First-principles data

niobium trialuminide (I4/mmm), D022 structure, in tension along [110], other stresses relaxed by PBEsol (remark: the same calculation in r2SCAN missed its lab check) -> ideal strength in tension (first peak of the true stress vs. strain curve) 25.8 GPa
RuSi (Pm-3m), in tension along [111], other stresses relaxed by PBEsol (remark: the same calculation in r2SCAN missed its lab check; in r2SCAN an instability sets in before the peak) -> ideal strength in tension (first peak of the true stress vs. strain curve) 22.0 GPa